First-principles data

| crystal | system | method | remark | energy relative to the m-phase [meV per formula unit] |
|---|---|---|---|---|
| Ga,V co-doped antipolar orthorhombic Pbca ZrO2 with 6.25% Ga and 6.25% V on the cation sites | zero external stress, random alloy modelled by one Zr28Ga2V2O64 SQS | LDA | not checked against measurements | 37.2 |